magnesium silver zirconium selenide (MgAg$_2$ZrSe$_4$) [I$\bar{4}$, No. 82], +3.6% biaxial strain in the (001) plane
functional: M06-SX
electron band mass: 0.67 m₀

barium niobium oxide (Ba$_3$Nb$_2$O$_8$) [R$\bar{3}$m, No. 166], on the lattice of Sr3Nb2O8
functional: PBEsol
electron band mass: 0.70 m₀

tetragonal BeAg2F4 [I-42m, tetragonal]
functional: r2SCAN
electron band mass: 0.58 m₀

Mg4Zn4S7Se [P3m1]
functional: PBEsol
electron band mass: 0.19 m₀

As1 Br1 Sr2 [R$\bar{3}$m, No. 166], on the lattice of Sr2AsCl
functional: HISS
electron band mass: 0.40 m₀

elpasolite cesium sodium indium chloride
functional: r2SCAN
electron band mass: 0.47 m₀

yttrium gallium aluminum nitride (Y$_4$GaAlN$_6$) [C2/m, No. 12]
functional: mBEEF
electron band mass: 0.36 m₀

Ag4 Ge1 S6 Si1 [Cm, No. 8], at 6 GPa
functional: TPSS
electron band mass: 0.28 m₀

Au2 Bi1 K4 P1 [Amm2, No. 38], -2% uniaxial strain along [100]
functional: PBEsol
electron band mass: 0.30 m₀

As2 Ba3 Bi1 Na3 [P$\bar{6}$2m, No. 189], at 4.5 GPa
functional: PBEsol
electron band mass: 0.20 m₀

Hf1 S7 Se1 Sn3 [R3m, No. 160]
functional: SCAN
electron band mass: 0.43 m₀

GeTiO3 [P4mm], at 8 GPa
functional: HSE06
electron band mass: 0.36 m₀